Computed values

Task: estimate the RPBE//r2SCAN+rVV10 result for the etch step (*N)2(*NH)Si(SH) + HCl(g) → (*N)2(*NH)SiCl + H2S(g) (HCl replacing SH) on β-Si3N4(0001) slab capped with 6.0 NH2/nm² and 6.0 NH/nm² (1.50 nm² slab model) (remark: not checked against measurements).
Answer: E_rxn (non-interacting products minus non-interacting reactants) -0.42 eV, energy of the adsorbed products relative to the separated reactants -0.40 eV and desorption energy E_des of the volatile product -0.02 eV

Q: What does r2SCAN+rVV10 give for Ga single atom on a free-standing 1H-MoTe2 monolayer with a single O-for-Te substitution in the top Te layer (at the saddle point for penetration through the sheet)?
A: The energy penalty for distorting the sheet is 2.91 eV.

Q: What does r2SCAN with HSE06 band edges give for substitutional Au on the Y site in Al3YN4 (Cm, No. 8) (chemically ordered alloy) (remark: spin-orbit coupling matters here, and is left out; less sure for a partly filled d or f shell; the carriers may be the host's own; a charge may not be stable; the host's gap may be too narrow)?
A: The (2+/+) level relative to the valence band maximum is 0.97 eV and the (2+/+) level's depth below the conduction band minimum is 2.74 eV.

Task: estimate the RPBE//rev-vdW-DF2 result for the elementary step HI_ad → H_ad + I_ad on the Ru(0001) surface in the presence of 6.9 coadsorbed CH3 per nm² (lateral cell area: 1.02 nm²) (remark: the saddle has no imaginary mode on a rigid slab; the saddle is mainly another motion than the bond's breaking).
Answer: activation barrier relative to the adsorbed reactant 0.73 eV and Ea,rev (from separately adsorbed products) 2.22 eV

Q: What does HSE06 give for the Ba-F pair (Ba_Hf–F_O) in monoclinic hafnium dioxide (P2_1/c, No. 14) (O sublattice position coordinated by 3 Hf atoms, mean separation 2.08 Å, total spin magnetization 0 μB (charge state +1), 1 μB (charge state 0)) (remark: one charge is never the lowest (negative U); such values missed their lab check)?
A: The effective vibrational quantum ħΩ at charge +1 along the generalized coordinate Q between charge states +1 and 0 is 45 meV, the reorganisation energy λ for q = 0, starting at the q = +1 equilibrium geometry is 4.04 eV, the Huang–Rhys factor S for relaxation in charge state 0 from the geometry of charge state +1 is 130 and the effective vibrational quantum ħΩ at charge 0 along the generalized coordinate Q between charge states +1 and 0 is 29 meV.

Task: estimate the dielectric-dependent r2SCAN hybrid on r2SCAN geometries result for As substituting for Ga at the Ga-core 60° perfect dislocation in gallium(III) phosphide (F-43m, No. 216) (Burgers vector 1/2⟨110⟩, line along ⟨110⟩, glide plane (111), core structure: glide set, with a 5/7 ring and a single period, one defect per 15.4 Å of line) (remark: the same calculation in r2SCAN missed its lab check in Si).
Answer: defect–dislocation interaction energy at EF = Eg/2 above the VBM, attraction counted as positive, charge 0 at the core and +1 in bulk 3.01 eV

Task: estimate the r2SCAN result for an In atom (bonded to 4 O; 3.67 Å from the defect) at an O vacancy with one H 3.1 Å away (charge -1; as H on metal; the missing O was bonded to 4 In; the metals nearest to the vacant site are In at 1.7 Å, In at 1.9 Å, In at 2.2 Å, In at 3.1 Å and In at 3.7 Å) in amorphous phase of In-Ga-Zn-O with 10:1:1 cation stoichiometry (remark: such values missed their lab check, which had only other elements; a learned potential made the glass; it may ionize in a larger cell; metals trap two of the electrons, and in HSE06 such forms are almost never as stable as charge +1).
Answer: ¹¹⁵In quadrupolar coupling constant C_Q 107 MHz and electric-field-gradient (EFG) asymmetry η 0.87

Q: What does r2SCAN+rVV10 on rescaled rev-vdW-DF2 geometries give for palladium substituted for one aluminum atom 5.5 Å beneath the aluminum-terminated (110) surface of gamma TiAl (reference cell for Miller indices: 4 atoms) (remark: the same calculation in rev-vdW-DF2 missed its lab check on pure metals; the slab may have a lower magnetic state)?
A: The Pd_Al defect formation energy with chemical potentials from solid Pd and solid Al is -0.20 eV.

Task: estimate the r2SCAN on HSE06 geometries result for the O-H pair (O_P–H_i) in indium(III) phosphide (charge +1, spin 1/2, about C3v symmetry, nucleus: P with 4 In at 2.55 to 2.59 Å, 4.11 Å from the atom with the most spin, mean of 6 alike) (remark: this charge is never the stable one).
Answer: integrated spin magnetization in the atom's Voronoi volume 0.009 electrons

Q: What does collision theory for hard spheres 5 Å across give for the gas-phase abstraction TaH3Cp2 + Br → TaH2Cp2 + HBr (remark: not checked against measurements; no saddle was found, and the real rate may be far lower; a second search found a slower path, over a saddle)?
A: The common logarithm of an upper bound on the second-order rate coefficient in cm³ molecule⁻¹ s⁻¹ at 100 °C in the infinite-pressure limit is -9.6, the common logarithm of an upper bound on the second-order rate coefficient in cm³ molecule⁻¹ s⁻¹ at 200 °C in the infinite-pressure limit is -9.5, the common logarithm of an upper bound on the second-order rate coefficient in cm³ molecule⁻¹ s⁻¹ at 300 °C in the infinite-pressure limit is -9.5 and the common logarithm of an upper bound on the second-order rate coefficient in cm³ molecule⁻¹ s⁻¹ at 400 °C in the infinite-pressure limit is -9.4.

Task: estimate the LC-ωPBE-D3(BJ)/SMD//B3LYP-D4 with no outer waters and a literature proton hydration energy result for the acid dissociation [WO(H2PO4)2(OH)2(H2O)] ⇌ [WO2(H2PO4)2(OH)(H2O)]⁻ + H⁺ in water (ligand, in any protonation state: phosphate) (remark: the same calculation in ωB97M-V/SMD missed its lab check; the method's mean absolute error on like measurements is 4.1 log units).
Answer: pKa (25 °C) -3.4

Q: What does r2SCAN give for an O atom (bonded to 4 In; 3.76 Å from the defect) at interstitial H (charge +1; as a hydroxyl; nearest metals In at 2.6 Å, In at 2.6 Å, In at 2.6 Å, In at 2.7 Å and In at 2.8 Å) in In2O3 (amorphous) (remark: not checked against measurements; a learned potential made the glass; without the cell's charged background, about 0.2 eV higher per unit of positive charge; with the core hole its sign may differ)?
A: The O 1s binding energy shift in the initial-state approximation, relative to the O mean in the pristine film is -0.05 eV and the change in the atom's initial-state O 1s binding energy on introducing the defect is 0.32 eV.